Simulation summary

[rVV10] monoclinic SnGeSSe in No. 6, +3% (001) biaxial strain, out-of-plane dimension fixed (remark: doubtful): conduction-band effective mass = 0.28 m_0
[PBE] rhombohedral NbTaLi₂O₆ in No. 146 (remark: doubtful): conduction-band effective mass = 1.26 m_0
[rev-vdW-DF2] monoclinic ordered Sn₀.₅Ge₀.₅O in No. 8: conduction-band effective mass = 0.43 m_0
[PBEsol] cubic K2TeCl6 in Fm-3m: conduction-band effective mass = 0.51 m_0
[r2SCAN] Pb2AlTaO6 in P4/mmm (remark: doubtful): conduction-band effective mass = 0.44 m_0
[PBEsol] GaInSSe, 2D form, -0.5% equibiaxial in-plane strain: conduction-band effective mass = 0.22 m_0
[PBE] Mg2ZrSiO6 in R3: conduction-band effective mass = 0.92 m_0
[rVV10] monoclinic ordered Si₀.₅Ge₀.₅ in No. 8, ε_[010] = +2.4%, uniaxial: conduction-band effective mass = 0.29 m_0
[PBEsol] Y2TaNbO8 in C2, -2.25% biaxial strain in the (100) plane, other dimensions held (remark: doubtful): conduction-band effective mass = 1.95 m_0
[PBEsol] monoclinic ordered Si₀.₅Ge₀.₅O₂ in No. 14, +2.25% (001) biaxial strain, out-of-plane dimension fixed: conduction-band effective mass = 0.32 m_0
[PBEsol] Y2SiWO8 in I-4, +1% uniaxial strain along [001]: conduction-band effective mass = 2.04 m_0
[LDA] orthorhombic Zr₂LaKO₆ in No. 25: conduction-band effective mass = 0.68 m_0